Simulation summary

Formula  System  Theory  Remark  Result
InGaZnO4 in a low-density amorphous state at 5.24 g/cm³  hydroxyl's O at interstitial H (charge +1)  HSE06 on r²SCAN geometries  such values missed their lab check; a learned potential made the glass; some sites aren't minima in HSE06; some sites include a lasting rearrangement of the glass  size of the quadrupole coupling C_Q of ¹⁷O (mean over 36 sites) 6.38 MHz; size of the quadrupole coupling C_Q of ¹⁷O (lowest of 36 sites) 4.94 MHz; size of the quadrupole coupling C_Q of ¹⁷O (highest of 36 sites) 7.75 MHz; scatter (1σ) of the size of the quadrupole coupling C_Q of ¹⁷O (over 36 sites) 0.76 MHz
amorphous In-Ga oxide (In:Ga = 1:1)  hydroxyl's O at interstitial H (charge -1; with two electrons trapped on metals)  HSE06 on r²SCAN geometries  such values missed their lab check; a learned potential made the glass; some sites may ionize in a larger cell; some sites aren't minima in HSE06; most sites include a lasting rearrangement of the glass; most sites are probably less stable than at charge +1  size of the quadrupole coupling C_Q of ¹⁷O (mean over 32 sites) 5.36 MHz; size of the quadrupole coupling C_Q of ¹⁷O (lowest of 32 sites) 3.10 MHz; size of the quadrupole coupling C_Q of ¹⁷O (highest of 32 sites) 7.09 MHz; scatter (1σ) of the size of the quadrupole coupling C_Q of ¹⁷O (over 32 sites) 1.04 MHz; size of the quadrupole coupling C_Q of ¹⁷O (mean over the 3 sites where it's bonded to 2 Ga) 6.14 MHz; size of the quadrupole coupling C_Q of ¹⁷O (mean over the 9 sites where it's bonded to 2 In and 1 Ga) 5.26 MHz
amorphous In-Ga-Zn-O (In:Ga:Zn = 1:4:1)  O atom (of those within 4 Å) whose 1s level changes most at an O vacancy (charge +2)  r2SCAN  such values missed their lab check; a learned potential made the glass; most sites include a lasting rearrangement of the glass  size of the quadrupole coupling C_Q of ¹⁷O (mean over the 3 sites where it's bonded to 1 Ga and 2 Zn) 4.30 MHz; size of the quadrupole coupling C_Q of ¹⁷O (mean over the 3 sites where it's bonded to 2 In and 2 Ga) 2.79 MHz; size of the quadrupole coupling C_Q of ¹⁷O (mean over the 5 sites where it's bonded to 1 In and 2 Ga) 5.10 MHz; size of the quadrupole coupling C_Q of ¹⁷O (mean over the 3 sites where it's bonded to 1 In, 1 Ga and 1 Zn) 5.51 MHz
amorphous In-Ga-Zn-O (In:Ga:Zn = 5:1:3)  O atom (of those within 4 Å) whose 1s level changes most at an O vacancy (charge 0)  LAK on r²SCAN geometries  such values missed their lab check; a learned potential made the glass; some sites may ionize in a larger cell; some sites aren't minima in HSE06  size of the quadrupole coupling C_Q of ¹⁷O (mean over 21 sites) 3.87 MHz; size of the quadrupole coupling C_Q of ¹⁷O (lowest of 21 sites) 1.77 MHz; size of the quadrupole coupling C_Q of ¹⁷O (highest of 21 sites) 5.84 MHz; scatter (1σ) of the size of the quadrupole coupling C_Q of ¹⁷O (over 21 sites) 1.12 MHz; size of the quadrupole coupling C_Q of ¹⁷O (mean over the 6 sites where it's bonded to 2 In and 1 Ga) 4.54 MHz; size of the quadrupole coupling C_Q of ¹⁷O (mean over the 5 sites where it's bonded to 3 In and 1 Zn) 3.34 MHz
amorphous In-Ga-Zn-O (In:Ga:Zn = 5:1:6)  O atom (of those within 4 Å) whose 1s level changes most at an O vacancy holding one H (charge -1; with two electrons trapped on metals)  r2SCAN  such values missed their lab check; a learned potential made the glass; most sites may ionize in a larger cell; some sites aren't minima in HSE06; some sites include a lasting rearrangement of the glass; most sites are probably less stable than at charge +1  size of the quadrupole coupling C_Q of ¹⁷O (mean over 28 sites) 3.17 MHz; size of the quadrupole coupling C_Q of ¹⁷O (lowest of 28 sites) 1.55 MHz; size of the quadrupole coupling C_Q of ¹⁷O (highest of 28 sites) 5.49 MHz; scatter (1σ) of the size of the quadrupole coupling C_Q of ¹⁷O (over 28 sites) 1.25 MHz
amorphous In-Ga-Zn oxide (In:Ga:Zn = 3:1:1)  hydroxyl's O at interstitial H (charge -1; with two electrons trapped on metals)  r2SCAN  such values missed their lab check; a learned potential made the glass; most sites may ionize in a larger cell; some sites aren't minima in HSE06; most sites include a lasting rearrangement of the glass; most sites are probably less stable than at charge +1  size of the quadrupole coupling C_Q of ¹⁷O (mean over the 4 sites where it's bonded to 1 In and 2 Zn) 4.22 MHz